DFT results

| crystal | symmetry | system | functional | remark | result |
|---|---|---|---|---|---|
| IrCo<sub>2</sub>Ni<sub>2</sub> | C2/m, #12 | - | PBEsol | - | density of states within about 0.2 eV of the Fermi energy 1.346 states/eV per atom; spin polarisation of the electronic states near the Fermi level -33.99 %; maximum spin magnetic moment on a single atom 1.588 Bohr magnetons |
| FeCo<sub>2</sub>Sn | P4/mmm, #123 | - | LDA | doubtful: it relaxed to a cell whose proportions differ from the given one's by over 8% | density of states within about 0.2 eV of the Fermi energy 1.222 states/eV per atom; average band velocity magnitude at E<sub>F</sub> 1.696 10⁵ m/s; spin polarisation of the electronic states near the Fermi level -74.15 %; maximum spin magnetic moment on a single atom 2.443 Bohr magnetons; E<sub>MCA</sub> (positive: easy axis, negative: easy plane) -0.011 meV per atom; MAE density (easy axis if positive) -0.141 MJ/m³ |
| Ir<sub>3</sub>Pt<sub>5</sub> | P4/mmm, #123 | - | r2SCAN-L | doubtful | density of states within about 0.2 eV of the Fermi energy 1.690 states/eV per atom |
| La<sub>2</sub>Ag<sub>2</sub>Cu | C2/m, #12 | - | TASK | - | density of states within about 0.2 eV of the Fermi energy 0.686 states/eV per atom |
| In3GaAs4 | I4/mmm | +1.6% biaxial strain in the (001) plane | HSE06 | - | density of states within about 0.2 eV of the Fermi energy 0.533 states/eV per atom |
| Ti<sub>5</sub>Al | Cmmm, #65 | +0.8% biaxial strain in the (001) plane | v2-sregTM | doubtful: the average over energy may be far from the value at the Fermi level itself, and can even change the other way | density of states within about 0.2 eV of the Fermi energy 1.256 states/eV per atom |
| germanium monoxide (GeO) | Pmma, #51 | - | rev-vdW-DF2 | - | density of states within about 0.2 eV of the Fermi energy 0.065 states/eV per atom |
| TiZr<sub>2</sub>C<sub>2</sub> | Immm, #71 | +3% biaxial strain in the (001) plane | MS1 | - | density of states within about 0.2 eV of the Fermi energy 0.521 states/eV per atom |
| RuNiGe<sub>2</sub>Si<sub>2</sub> | R-3m, #166 | - | WC | - | density of states within about 0.2 eV of the Fermi energy 0.404 states/eV per atom |
| Cu<sub>2</sub>NiSn | P4/mmm, #123 | - | optB88-vdW | - | density of states within about 0.2 eV of the Fermi energy 0.469 states/eV per atom; average band velocity magnitude at E<sub>F</sub> 6.832 10⁵ m/s; polycrystalline shear modulus in the Voigt-Reuss-Hill approximation 41.66 GPa; Hill Young's modulus E<sub>H</sub> 113.1 GPa; c<sub>11</sub> 166.5 GPa; c<sub>12</sub> 129.6 GPa |
| Ga<sub>3</sub>BP<sub>2</sub>Sb<sub>2</sub> | Cm, #8 | +3% shear strain between [100] and [010] | r²SCAN | - | density of states within about 0.2 eV of the Fermi energy 0.031 states/eV per atom; energy relative to the unstrained structure 3.312 meV per atom; τ 1.618 GPa |
| ZrCoGa<sub>5</sub> | P4/mmm, #123 | on the lattice of LuCoGa5 | HSE06 | - | density of states within about 0.2 eV of the Fermi energy 0.281 states/eV per atom |
| RuO2 | P42/mnm | -1% biaxial strain in the (001) plane | r²SCAN | - | density of states within about 0.2 eV of the Fermi energy 0.491 states/eV per atom; energy relative to the unstrained structure 3.133 meV per atom; direction-averaged in-plane stress σ<sub>ip</sub> (positive for tension) -4.605 GPa |
| Zr<sub>2</sub>InC MAX phase | - | - | r²SCAN | - | density of states within about 0.2 eV of the Fermi energy 0.264 states/eV per atom; polycrystalline shear modulus in the Voigt-Reuss-Hill approximation 90.28 GPa; Hill Young's modulus E<sub>H</sub> 218.7 GPa; c<sub>11</sub> 265.8 GPa; c<sub>12</sub> 64.34 GPa; c<sub>13</sub> 61.36 GPa |
| molybdenum diphosphide (MoP<sub>2</sub>) | Cmc2<sub>1</sub>, #36 | - | r²SCAN | - | density of states within about 0.2 eV of the Fermi energy 0.160 states/eV per atom |
| NbV<sub>4</sub>Co | F-43m, #216 | - | r²SCAN | - | density of states within about 0.2 eV of the Fermi energy 0.783 states/eV per atom; spin polarisation of the electronic states near the Fermi level 16.30 %; maximum spin magnetic moment on a single atom 1.964 Bohr magnetons |
| Ga<sub>3</sub>PAs<sub>2</sub> | P-3m1, #164 | on the lattice of In3PAs2 | vdW-DF | - | density of states within about 0.2 eV of the Fermi energy 0.762 states/eV per atom |
| LaMn<sub>2</sub>GeSi | I4mm, #107 | +1% biaxial strain in the (001) plane | WC | - | density of states within about 0.2 eV of the Fermi energy 0.623 states/eV per atom; spin polarisation of the electronic states near the Fermi level -13.06 %; maximum spin magnetic moment on a single atom 1.841 Bohr magnetons; E<sub>MCA</sub> (positive: easy axis, negative: easy plane) 0.376 meV per atom; MAE density (easy axis if positive) 3.520 MJ/m³; M<sub>orb</sub> for the most magnetic atomic species 0.045 Bohr magnetons |
| CrFe<sub>2</sub>Cu | I4/mmm, #139 | - | PBEsol+SOC | doubtful | density of states within about 0.2 eV of the Fermi energy 0.750 states/eV per atom; maximum spin magnetic moment on a single atom 1.869 Bohr magnetons; maximum absolute m<sub>orb</sub> over all atomic sites 0.049 Bohr magnetons |
| CuAg<sub>5</sub>Sn<sub>2</sub> | Pm, #6 | -0.5% uniaxial strain along [001] | LDA | - | density of states within about 0.2 eV of the Fermi energy 0.273 states/eV per atom |
| BaMgAgGa | R3m, #160 | +1.2% uniaxial strain along [0001] | PBEsol | - | density of states within about 0.2 eV of the Fermi energy 0.636 states/eV per atom; average band velocity magnitude at E<sub>F</sub> 3.584 10⁵ m/s; applied uniaxial stress (σ > 0 for tension) 0.531 GPa |
| ScMn<sub>2</sub> | Fd-3m, #227 | - | PBEsol+SOC | - | density of states within about 0.2 eV of the Fermi energy 1.277 states/eV per atom; maximum absolute m<sub>orb</sub> over all atomic sites 0.005 Bohr magnetons |
| SnAu<sub>2</sub>InBi | P3m1, #156 | - | r2SCAN+rVV10 | - | density of states within about 0.2 eV of the Fermi energy 0.358 states/eV per atom |
| Rh<sub>3</sub>NiAl<sub>6</sub> | Amm2, #38 | - | HISS | - | density of states within about 0.2 eV of the Fermi energy 0.338 states/eV per atom |